compound & symmetry & method & result \\
\hline
triclinic C$_{17}$H$_{14}$S & #2 & r2SCAN+rVV10 & field gradient Vzz (S) 17.7 ×10²¹ V/m²; field gradient's asymmetry (S) 0.84; quadrupole coupling size (S) 29.7 MHz; highest NQR line (S) 16.5 MHz \\
orthorhombic ScAgSe$_{2}$ & #19 & r2SCAN & energy of formation -1.26 eV per atom \\
orthorhombic IrBiY$_{2}$O$_{8}$ & #65 & r2SCAN & largest spin moment within a sphere 0.81 μB \\
trigonal Ga$_{2}$In$_{2}$Ag$_{4}$Mg$_{3}$ & #164 & r2SCAN & states at the Fermi level 0.33 per eV per atom \\
tetragonal Mo$_{2}$PaZnO$_{8}$ & #82 & r2SCAN+U & electron density of states mass 7.0 m_e; effective density of conduction states at 300 K 4.7e+20 per cm³; distance to the next conduction band of its spin 0.96 eV; distance to the conduction bottom of the other spin 0.63 eV; hole mass 1.4 m_e; hole density of states mass 1.0 m_e \\
TbS2 & P21/c & r2SCAN & mean electron mass 0.38 electron masses \\
tetragonal ZnZr$_{4}$Sc & #123 & r2SCAN & interband ε2 (3 eV) 15; interband ε2 (5 eV) 7.5 \\
tetragonal C$_{10}$H$_{6}$Cl$_{6}$N$_{2}$Zn & #117 & r2SCAN+rVV10 & volume 13.4 Å³ per atom \\
rhombohedral UBi$_{2}$BaS$_{6}$ & #148 & HSE06 & calculated band gap 2.37 eV \\
monoclinic KNH$_{4}$O & #12 & r2SCAN+rVV10 & mean electron mass 0.50 electron masses \\
trigonal Cs$_{3}$ClF$_{2}$ & #164 & r2SCAN+rVV10 & electron mass (in the ab plane) 0.47 m_e; electron mass (along c) 0.48 m_e \\
trigonal Hf$_{2}$N$_{2}$Se & #164 & r2SCAN shifted to the HSE06 gap & calculated onset above band gap 1.87 eV; onset of direct absorption at 10 per μm 3.59 eV; direct absorption at 589 nm 0.00 per μm; efficiency of an ideal solar cell 0.5 μm thick by direct absorption 1.0 % \\